Simulation summary

According to ωB97X-D3(BJ), gaseous SnCl3(O2CH)⁻ (doublet, anion of: trichloro(formato)tin) has a Hirshfeld charge on the Sn atom of 0.41 e, a least positive Hirshfeld charge on one Cl atom of -0.35 e, a most positive Hirshfeld charge on one Cl atom of -0.32 e, a Hirshfeld charge on the formato ligand of -0.40 e, a Hirshfeld spin population on the Sn atom of 0.46 and a lowest Hirshfeld spin population on one Cl atom of 0.08.
According to ωB97X-D3(BJ), gaseous SnCl2(NH2)2⁺ (doublet, cation of: diamidodichlorotin) has a Hirshfeld charge on the Sn atom of 0.74 e, a Hirshfeld charge on each Cl atom of -0.07 e, a least positive Hirshfeld charge on one amido ligand of -0.01 e, a most positive Hirshfeld charge on one amido ligand of 0.40 e, a Hirshfeld spin population on the Sn atom of 0.03 and a Hirshfeld spin population on each Cl atom of 0.01.
According to ωB97X-D3(BJ), gaseous SnEtCl⁻ (doublet, anion of: chloro(ethyl)tin) has a Hirshfeld charge on the Sn atom of -0.21 e, a Hirshfeld charge on the ethyl ligand of -0.36 e, a Hirshfeld charge on the Cl atom of -0.43 e, a Hirshfeld spin population on the Sn atom of 0.86, a Hirshfeld spin population on the ethyl ligand of 0.09 and a Hirshfeld spin population on the Cl atom of 0.05.
At the ωB97X-D3(BJ) level, gaseous Sn(OMe)2 (name: dimethoxotin) shows a Hirshfeld charge on the Sn atom of 0.53 e, a least positive Hirshfeld charge on one methoxo ligand of -0.27 e and a most positive Hirshfeld charge on one methoxo ligand of -0.26 e.
At the ωB97X-D3(BJ) level, gaseous SnHBr2⁺ (singlet, cation of: dibromohydridotin) shows a Hirshfeld charge on the Sn atom of 0.80 e, a Hirshfeld charge on the H atom of 0.04 e and a Hirshfeld charge on each Br atom of 0.08 e.